First-principles data

Cs2Sn3Sb2S10 (P21/c)
functional: r2SCAN+rVV10
mean on site force constant (Cs): 30 N/m
mean on site force constant (Sn): 201 N/m
mean on site force constant (Sb): 157 N/m
mean on site force constant (S): 114 N/m

Ni2Si(P2O7)2 (C2/c)
functional: r2SCAN+U
mean on site force constant (Ni): 186 N/m
mean on site force constant (Si): 790 N/m
mean on site force constant (P): 1040 N/m
mean on site force constant (O): 407 N/m

La2CuRhO6 (R-3)
functional: r2SCAN
mean on site force constant (La): 154 N/m
mean on site force constant (Cu): 213 N/m
mean on site force constant (Rh): 453 N/m
mean on site force constant (O): 147 N/m

Mg3P2 (Ia-3)
functional: r2SCAN
mean on site force constant (Mg): 91 N/m
mean on site force constant (P): 135 N/m

SrCaTi2N4 (P4mm)
functional: r2SCAN
mean on site force constant (Sr): 117 N/m
mean on site force constant (Ca): 76 N/m
mean on site force constant (Ti): 418 N/m
mean on site force constant (N): 216 N/m

Y2WO6 (P42/mnm)
functional: r2SCAN
mean on site force constant (Y): 221 N/m
mean on site force constant (W): 573 N/m
mean on site force constant (O): 206 N/m

BaLa2IrO6(O2) (P2/m)
functional: r2SCAN
mean on site force constant (Ba): 92 N/m
mean on site force constant (La): 169 N/m
mean on site force constant (Ir): 715 N/m
mean on site force constant (O): 180 N/m

A-site-ordered perovskite NaCu3Ru4O12
functional: r2SCAN
mean on site force constant (Na): 35 N/m
mean on site force constant (Cu): 269 N/m
mean on site force constant (Ru): 423 N/m
mean on site force constant (O): 210 N/m

CaTm2S4 (Pnma)
functional: r2SCAN
mean on site force constant (Ca): 72 N/m
mean on site force constant (Tm): 143 N/m
mean on site force constant (S): 111 N/m

Bi2NiMnO6 (C2/c)
functional: r2SCAN+U
mean on site force constant (Bi): 174 N/m
mean on site force constant (Ni): 184 N/m
mean on site force constant (Mn): 424 N/m
mean on site force constant (O): 168 N/m

KBaMnO4 (Pnma)
functional: r2SCAN+U
mean on site force constant (K): 33 N/m
mean on site force constant (Ba): 102 N/m
mean on site force constant (Mn): 690 N/m
mean on site force constant (O): 205 N/m

In2CrF5 (P-1)
functional: r2SCAN+U+rVV10
mean on site force constant (In): 46 N/m
mean on site force constant (Cr): 426 N/m
mean on site force constant (F): 104 N/m

SrOs2P2 (I4/mmm)
functional: r2SCAN
mean on site force constant (Sr): 55 N/m
mean on site force constant (Os): 290 N/m
mean on site force constant (P): 225 N/m

ordered Mg0.5Zn0.5Te (R3m)
functional: r2SCAN+rVV10
mean on site force constant (Mg): 90 N/m
mean on site force constant (Zn): 75 N/m
mean on site force constant (Te): 108 N/m

Cs4CdNi3F12 (R-3m)
functional: r2SCAN+U
mean on site force constant (Cs): 45 N/m
mean on site force constant (Cd): 155 N/m
mean on site force constant (Ni): 229 N/m
mean on site force constant (F): 87 N/m

Ba4InNbO8 (Cmmm)
functional: r2SCAN
mean on site force constant (Ba): 102 N/m
mean on site force constant (In): 273 N/m
mean on site force constant (Nb): 446 N/m
mean on site force constant (O): 141 N/m